DFT results

Crystal; Symmetry; System; Functional; Remark; Result
elementary reaction Si3H8* → SiH3SiHSiH3* + H* on Si-terminated MoSi2(112) (tetragonal phase) at a preadsorbed Si coverage of 16.9 nm⁻²; -; 1.24 nm² cell; rev-vdW-DF2; "not checked against measurements; the surface itself rearranges; the layer rearranges into a lower form than its reference; the layer has a lower arrangement that the search missed"; reaction energy with each species adsorbed separately -1.37 eV
gallium(III) arsenide (GaAs); -; substitutional P on the Ga site (P_Ga), net spin 0 μB at charge +2 and 1 μB at charge +1; DD-r2SCAN; "from an extrapolated curve; such barriers missed their lab check, and real ones can be far lower"; classical electron capture barrier at charge +2 from the configuration coordinate diagram 0.43 eV
*CNH → *CN + *H on TaSi2(10-12) (Si-terminated); -; -; harmonic transition-state theory on rev-vdW-DF2; "this method missed its lab check on barriers; the surface itself rearranges; the barrier may be far too high, as the path may not begin at the reactant's lowest pose"; "log10 of the forward rate coefficient in s⁻¹ at 200 °C 1.7; log10 of the forward rate coefficient in s⁻¹ at 300 °C 3.8; log10 of the forward rate coefficient in s⁻¹ at 400 °C 5.4; 300 °C reverse rate constant per site at unit coverages, log10(k/s⁻¹) 4.5"
gaseous Se(iPr)2; -; name: diisopropylselenium; r2SCAN-D4//ωB97X-D3(BJ); not checked against measurements; adiabatic ionization energy (AIE) 7.73 eV
polar orthorhombic hafnia; Pca21, No. 29; interstitial H atom paired with a Hf monovacancy (H_i–V_Hf), charge -3, C1 symmetry, local vibrational mode: the highest of 2, mainly a stretch of O-H; DFT-r2SCAN; -; "harmonic vibrational wavenumber 3704 cm⁻¹; wavenumber ν̃ in the harmonic approximation for ²H on the defect's H site 2697 cm⁻¹; harmonic wavenumber after ¹⁶O → ¹⁸O isotopic substitution of one oxygen atom 0.97 Å from the defect's hydrogen 3692 cm⁻¹"
Cl-decorated Σ3(110) twist GB in bcc-Mo; -; substituting for Mo, 4.75 solute atoms per nm²; PBEsol + Landauer transport; "the same calculation in r2SCAN missed its lab check on pure metals' clean boundaries; may not be converged"; "impurity-induced excess boundary resistance (resistance × area) 0.314 fΩ m²; specific resistance (resistance × area) 1.05 fΩ m²; electron reflection coefficient R (mean) 55.8 %; areal Landauer conductance 0.5292 ×10¹⁵ S/m²"
amorphous SiO2; -; reaction Si-O + HF → Si-F + H-O of one molecule with one Si-O bond, at one 1.63 Å bond picked as typical, with the attacked Si bonded to 4 O, and the leaving O to 2 Si at an angle of 128° to the bond; rev-vdW-DF2 on r2SCAN+rVV10 geometries; "not checked against measurements; a learned potential made the glass"; energy of the pre-reaction complex relative to the gas-phase molecule and the bare glass -0.35 eV
gaseous Zr(CH2Ph)(NMe2)3; -; -; PBE0-D3(BJ); -; "magnitude of the dipole moment 2.32 D; energy of the highest occupied molecular orbital -5.45 eV; theoretical E_LUMO − E_HOMO 5.10 eV; E_ZPVE 948.7 kJ mol⁻¹; S° at T = 298 K 650 J/(mol K); harmonic vibrational frequency of the most intense IR band 980 cm⁻¹"
gaseous Sn(OEt); -; name: ethoxotin; ωB97M-V without VV10//ωB97X-D3(BJ); not checked against measurements; orientationally averaged static electronic polarizability 11.9 Å3
amorphous InGaZnO4 of low density (4.75 g/cm³); -; "Ga atom (bonded to 4 O; 3.27 Å from the defect) at interstitial H (charge -1; as H on metal; nearest metals Zn at 1.7 Å, In at 1.8 Å, Zn at 2.9 Å, In at 3.2 Å and Ga at 3.3 Å)"; HSE06 on r2SCAN geometries; "such values missed their lab check; a learned potential made the glass; usually not the lowest form at this charge; the sign means little, as η is near 1"; C_Q(⁷¹Ga) 17.1 MHz
wurtzite AlN with Sc on 50% of the cation sites; -; (0001) film at 0% biaxial strain, one quasi-random Al24Sc24N48 cell, single domain; r2SCAN+rVV10; not checked against measurements; clamped-film piezoelectric coefficient d33,f along the film normal 31.93 pm/V
antipolar orthorhombic (Pbca) HfO2 with Zr on 50% of the cation sites, with the dopants filling adjacent cation planes in turn, normal to the polar phase's b axis; -; stress-free, Hf16Zr16O64 cell; r2SCAN+rVV10; -; "average effective coordination number of Zr 6.9; mean bond length around Zr 2.148 Å; average effective coordination number of Hf 6.9; mean bond length around Hf 2.135 Å; average effective coordination number of O 3.5; mean bond length around O 2.140 Å"
NiAl (110) surface, bare before adsorption, with 17.3 × 10¹⁴ Cl atoms/cm² adsorbed; -; 0.92 nm² cell; r2SCAN+rVV10; "a rebuilt layer, which a real surface needn't reach; from a provisional projection"; "bond-averaged Cl-Al ICOHP for added Cl atoms with Al coordination number 1 -7.30 eV; mean chlorine–aluminum bond order (ICOBI) for added chlorine bound to 1 Al 0.92"
dititanium nitride (Ti2N); P42/mnm, No. 136; Si diffusion via vacancies, on Ti's site, paired with a vacancy of Ti; RPBE on r2SCAN geometries; the same calculation in r2SCAN missed its lab check; activation energy for diffusion with a frozen-in vacancy concentration 1.62 eV
reaction intermediate of Ga(C2H5)3 + BH3 → GaH(C2H5)2 + BH2CH2CH3 (ligand exchange, gas phase); -; singlet, with both the old and the new bonds; ωB97X-D3(BJ); -; "S_rel (298 K, 1 bar, separated reactants as zero) -159.9 J/(mol K); r(Ga–B) for the extra bond linking the two reactants 2.24 Å; Mayer bond order of the extra gallium–boron bond connecting the two reactant fragments 0.30; total Hirshfeld charge of the reactant 1 fragment 0.27 e"
the reaction SiClI* → SiI* + Cl* on Si-terminated tetragonal WSi2(112); -; -; rev-vdW-DF2; this method missed its lab check; forward activation barrier from the adsorbed reactant 0.29 eV
polar orthorhombic (Pca21) ZrO2 with Gd on 3.12% of the cation sites, Sc on 3.12% of the cation sites and compensating vacancies on 1.56% of the O sites; -; stress-free, one quasi-random Zr30GdScO63 cell; r2SCAN+rVV10; -; "average dynamical charge of Gd, Born (transverse) 4.06 e; average dynamical charge of Zr, Born (transverse) 5.35 e; average dynamical charge of Sc, Born (transverse) 3.85 e; average dynamical charge of O, Born (transverse) -2.67 e"
ZrN; Fm-3m; C trapped at a vacancy of Zr, C next to 1 N, host N displaced off the lattice sites; RPBE on rescaled r2SCAN geometries; not checked against measurements; "binding energy of interstitial carbon to the vacancy excluding ZPE (positive for attraction) 0.87 eV; vacancy trap binding energy for the carbon interstitial (attraction positive, r2SCAN ZPVE included) 0.84 eV"
gaseous Zr(NH2)3; -; name: triamidozirconium; r2SCAN-D4//ωB97X-D3(BJ); not checked against measurements; "vertical IE 5.80 eV; adiabatic ionization energy (AIE) 5.75 eV; adiabatic electron affinity -0.01 eV; E(neutral) − E(anion) at the anion's equilibrium geometry 0.18 eV"
non-crystalline In–Ga–Zn oxide with [In]:[Ga]:[Zn] = 3:1:1; -; In atom (bonded to 6 O at 2.08 to 2.35 Å), defect-free, quenched sample 4; DFT-r2SCAN; "such values missed their lab check, which had only other elements; a learned potential made the glass; the sign means little, as η is near 1"; "¹¹⁵In quadrupolar coupling constant C_Q 186 MHz; asymmetry η_Q of the quadrupole coupling tensor 0.96"
dissociation of adsorbed Si2Cl6 into adsorbed SiCl2SiCl3 and Cl on the Co/Si-terminated CoSi(100) surface; -; -; harmonic transition-state theory on r2SCAN+rVV10//rev-vdW-DF2; "the same calculation in rev-vdW-DF2 missed its lab check on barriers; the slab's lower magnetic state isn't used"; "log10 of the forward rate coefficient in s⁻¹ at 200 °C 10.7; log10 of the forward rate coefficient in s⁻¹ at 300 °C 11.1; log10 of the forward rate coefficient in s⁻¹ at 400 °C 11.4; log10 of the reactive sticking coefficient at 300 °C 0.0"
S substituting for Al at the metastable form of the coincidence interface of NiAl(110) with N-terminated wurtzite AlN(000-1); -; most stable site, one solute atom per 0.93 nm², matched at 8:11 surface cells, rotated by 12.4°, AlN strained by 3.7% and -2.7%; DFT-r2SCAN; "an idealized interface, with no sites tried inside the AlN; the clean interface may be only metastable"; "minimum S-Ni distance from the solute 2.16 Å; minimum S-Al distance from the solute 2.47 Å; minimum S-N distance from the solute 2.97 Å; Bader partial charge of the S impurity atom -1.03 e; Voronoi volume of the S solute 12.2 Å3"
a-InGaO (In:Ga = 3:1); -; "O atom (bonded to 4 In; 3.38 Å from the defect) at an O vacancy holding two H (charge +2; as one H on metal and a hydroxyl; the missing O was bonded to 2 In and 2 Ga; nearest metals Ga at 2.0 Å, In at 2.2 Å, Ga at 2.2 Å, In at 2.7 Å and Ga at 3.4 Å)"; HSE06 on r2SCAN geometries; "such values missed their lab check; a learned potential made the glass"; C_Q (e²qQ/h) of ¹⁷O -1.83 MHz
SiH2F-SiH3 + HO2⁻ reaction in water (Si–Si bond oxidation, silicon cluster model); -; 3 further explicit waters, etchant at 1 mol/L, multistep oxidation; ωB97M-V/SMD//B3LYP-D4; this method missed its lab check; "electronic energy of the pre-reaction complex with respect to the separated reactants -25.2 kJ mol⁻¹; electronic energy change from the separated reactants to the first intermediate (adduct) -48.0 kJ mol⁻¹; electronic energy of the second transition state relative to the separated reactants (Si-O forms and Si-O breaks) -39.1 kJ/mol; electronic energy of the addition intermediate Int2 relative to the separated-reactant asymptote -92.7 kJ mol⁻¹; electronic energy of the third transition state relative to the separated reactants (Si-O forms, Si-Si breaks and O-O breaks) -54.3 kJ/mol; relative electronic energy of the product complex (separated reactants set to zero) -630.4 kJ mol⁻¹"
gas-phase ion-pair formation e⁻ + Ta(SiMe3)Cl4 → TaCl4⁻ + SiMe3⁺ + e⁻; -; -; r2SCAN-D4//ωB97X-D3(BJ); "not checked against measurements; a ground state's spin is unsure"; reaction threshold energy from thermochemistry at 0 K 6.59 eV
cyclo[CH2CH2CH2CH2CHCH]* on Si-terminated C54-TiSi2(111); -; -; rev-vdW-DF2; this method missed its lab check on binding energies; "adsorption Gibbs free energy ΔG_ads(T, p) at T = 200 °C and p = 10 Pa, harmonic approximation 0.53 eV; adsorption Gibbs free energy ΔG_ads(T, p) at T = 300 °C and p = 10 Pa, harmonic approximation 0.80 eV; adsorption Gibbs free energy ΔG_ads(T, p) at T = 400 °C and p = 10 Pa, harmonic approximation 1.08 eV"
dissociation of adsorbed COOH into adsorbed CO2 and H on the Al/Rh-terminated RhAl(110) surface; -; -; harmonic transition-state theory on RPBE//rev-vdW-DF2; -; "log10 of the forward rate coefficient in s⁻¹ at 200 °C 2.5; log10 of the forward rate coefficient in s⁻¹ at 300 °C 4.4; log10 of the forward rate coefficient in s⁻¹ at 400 °C 5.7; 300 °C reverse rate constant per site at unit coverages, log10(k/s⁻¹) 4.0"
gas-phase DEA channel SnH2(SiH3) + e⁻ → SnH2 + SiH3⁻; -; -; CCSD(T)//ωB97X-D3(BJ); not checked against measurements; reaction threshold energy from thermochemistry at 0 K 0.33 eV
MeSH adsorbed on 4H-SiC(0001), with one OH on each top Si atom; -; coverage 1.02 per nm², intact; r2SCAN+rVV10; "not checked against measurements; an idealized termination"; electronic adsorption energy ΔE_ads, exothermic negative -0.31 eV
gas-phase reaction AlMe2(NiPr2) → AlMe2 + NiPr2; -; -; ωB97M(2)//PBE0-D3(BJ); not checked against measurements; bond dissociation enthalpy at 298 K 394.4 kJ mol⁻¹
Si(110), with one H on each top Si atom; -; etch step (*Si)(*SiH)2SiH + HCl(g) → (*Si)(*SiH)SiHCl + *SiH2 (HCl breaking the Si-Si chain bond), 1.25 nm² cell; r2SCAN+rVV10; its k-points omit Γ, so the gap may be too wide; "theoretical electronic gap of the starting thin slab model, counting surface states 2.07 eV; theoretical energy gap E_g of the thin slab with its surface states at the transition state 1.97 eV; theoretical electronic band gap of the product-adsorbed thin slab, with surface states included 2.06 eV"
aqueous conversion of [Ca(C2H6O7P2)(H2O)5] (capped trigonal prismatic, singlet, ligand bound by 2 phosphoryl O, protonated at alcohol O and phosphoryl O ×2) to [Ca(C2H6O7P2)(H2O)6] (dodecahedral, singlet, ligand bound by 2 phosphoryl O, protonated at alcohol O and phosphoryl O ×2); -; "balanced by liquid water; ligand, in any protonation state: 1-hydroxyethane-1,1-diphosphonate"; PBE0-D3(BJ)/SMD//B3LYP-D4 with no outer waters; not checked against measurements; standard Gibbs energy change at 25 °C 7.0 kJ mol⁻¹